Relaxed structures from a DFT study of the aqueous equilibrium [WO(OH)3(H2O)2] + C3H4O4 ⇌ [WO(C3H2O4)(OH)(H2O)2] + 2 H2O; ligand, in any protonation state: malonate

They can include metastable forms and fragments. Learned potentials proposed many of the starting structures.

A dissolved species (3 C, 7 H, 8 O and 1 W atoms, doublet), relaxed in B3LYP-D4 in a continuum of water:
19
pbc="F F F"
W -0.316 0.364 1.003
O -1.531 -0.163 -0.501
C -1.425 -1.122 -1.399
O -2.211 -1.198 -2.333
C -0.331 -2.158 -1.203
C 1.06 -1.636 -0.868
O 1.151 -0.696 0.038
O 2.054 -2.117 -1.4
H -0.279 -2.803 -2.086
H -0.642 -2.777 -0.342
O -1.418 1.936 1.338
O -0.757 -0.762 2.215
O 0.571 1.834 -0.59
O 1.18 1.336 2.188
H -2.26 2.006 0.858
H 1.486 1.687 -0.88
H 0.488 2.785 -0.408
H 1.062 2.277 2.411
H 2.118 1.206 1.957

A dissolved species (3 C, 5 H, 7 O and 1 W atoms, doublet), relaxed in B3LYP-D4 in a continuum of water:
16
pbc="F F F"
W 0.881 0.212 -0.957
O 0.734 -0.355 0.963
C -0.21 -0.95 1.669
O 0.028 -1.416 2.772
C -1.609 -0.974 1.082
C -1.721 -1.303 -0.395
O -0.867 -0.721 -1.212
O -2.602 -2.035 -0.82
H -2.241 -1.655 1.662
H -2.01 0.05 1.201
O 1.955 -0.775 -1.845
O 2.171 1.662 -0.161
O 0.126 1.614 -2.055
H 2.487 1.627 0.76
H 2.262 2.574 -0.494
H 0.615 2.446 -2.171

A dissolved species (3 C, 7 H, 8 O and 1 W atoms, doublet), relaxed in B3LYP-D4 in a continuum of water:
19
pbc="F F F"
W 0.745 1.357 -1.399
O -1.292 -2.677 -0.329
C -1.676 -2.325 0.769
O -2.783 -2.797 1.342
C -0.959 -1.339 1.664
C 0.163 -0.623 0.946
O -0.221 0.207 0.026
O 1.347 -0.828 1.251
H -0.564 -1.892 2.529
H -1.688 -0.602 2.036
O 1.835 2.945 -1.624
O -0.869 2.425 -1.25
O 2.494 0.653 -0.458
O 0.659 0.534 -2.9
H 2.266 0.045 0.326
H -0.86 3.318 -1.633
H 1.393 3.786 -1.827
H -3.202 -3.459 0.759
H 3.21 1.271 -0.228

A dissolved species with 12 outer waters (3 C, 31 H, 20 O and 1 W atoms, doublet), relaxed in B3LYP-D4 in a continuum of water:
55
pbc="F F F"
W -1.953 -0.185 1.564
O -2.503 -0.368 -0.363
C -2.247 -1.255 -1.289
O -2.714 -1.129 -2.419
C -1.421 -2.479 -0.941
C -0.335 -2.359 0.111
O -0.558 -1.643 1.167
O 0.721 -2.99 -0.018
H -1.001 -2.903 -1.86
H -2.141 -3.217 -0.539
O -2.756 1.614 1.541
O -3.114 -1.148 2.373
O -0.099 0.928 0.66
O -0.885 0.337 3.314
H -3.521 1.747 0.915
H 0.704 0.791 1.224
H -0.234 1.904 0.572
H -1.131 1.242 3.68
H 0.112 0.282 3.224
O 4.7 -2.128 0.011
H 4.058 -2.3 -0.734
H 5.082 -1.257 -0.175
O 1.664 0.236 2.593
H 2.364 0.775 2.99
H 2.074 -0.648 2.358
O -1.093 3.407 0.325
H -0.867 4.224 0.795
H -1.803 2.963 0.849
O 2.852 -2.67 -1.883
H 2.045 -2.786 -1.344
H 2.707 -1.836 -2.396
O -1.289 2.849 -2.366
H -1.054 3.601 -2.931
H -1.225 3.177 -1.438
O -4.798 1.959 -0.195
H -4.431 1.825 -1.109
H -5.158 2.859 -0.195
O -3.712 1.521 -2.664
H -2.87 2.028 -2.616
H -3.429 0.582 -2.618
O 2.483 -0.325 -3.274
H 3.196 0.301 -3.074
H 1.674 0.056 -2.841
O 6.598 -4.15 0.093
H 5.936 -3.422 0.03
H 6.943 -4.245 -0.808
O 2.627 -2.149 1.883
H 3.426 -2.09 1.31
H 1.931 -2.489 1.277
O 0.211 0.493 -2.096
H 0.19 0.5 -1.117
H -0.261 1.32 -2.336
O -1.935 2.667 3.921
H -1.367 3.443 3.801
H -2.394 2.542 3.056

A dissolved species with 12 outer waters (3 C, 31 H, 20 O and 1 W atoms, doublet), relaxed in B3LYP-D4 in a continuum of water:
55
pbc="F F F"
W -1.147 -0.227 0.95
O -2.287 -1.348 -0.298
C -1.973 -2.393 -1.013
O -2.634 -2.707 -2.003
C -0.794 -3.234 -0.561
C 0.509 -2.483 -0.327
O 0.482 -1.367 0.321
O 1.572 -2.978 -0.726
H -0.627 -4.05 -1.271
H -1.07 -3.67 0.416
O -2.545 1.123 0.937
O -1.38 -1.078 2.435
O -0.526 0.691 -1.009
O 0.115 1.255 1.706
H -3.088 1.244 0.112
H 0.453 0.724 -1.175
H -0.854 1.619 -1.169
H -0.139 2.218 1.561
H 1.116 1.176 1.573
O -3.74 1.766 -1.395
H -3.766 0.992 -2.007
H -2.953 2.285 -1.648
O -1.218 3.247 -1.418
H -0.367 3.423 -1.888
H -1.059 3.552 -0.497
O 2.125 1.02 -1.352
H 2.632 0.349 -1.833
H 2.451 0.997 -0.419
O -0.635 3.748 1.276
H -1.476 3.772 1.806
H -0.076 4.468 1.606
O 1.28 3.379 -2.583
H 1.68 2.591 -2.149
H 1.836 4.126 -2.314
O -2.999 3.284 2.464
H -2.95 3.057 3.405
H -2.898 2.422 1.98
O 2.675 1.031 1.324
H 3.201 1.754 1.697
H 2.949 0.194 1.813
O -3.999 -0.461 -3.01
H -3.546 -1.261 -2.658
H -3.657 -0.358 -3.911
O 0.962 -2.49 3.323
H 0.143 -2.017 3.07
H 0.896 -2.607 4.283
O 1.746 -5.343 -2.191
H 1.677 -4.51 -1.672
H 2.695 -5.456 -2.347
O 3.31 -1.223 2.538
H 2.472 -1.663 2.816
H 3.627 -1.734 1.754
O 4.09 -2.468 0.207
H 4.519 -1.799 -0.348
H 3.188 -2.582 -0.18
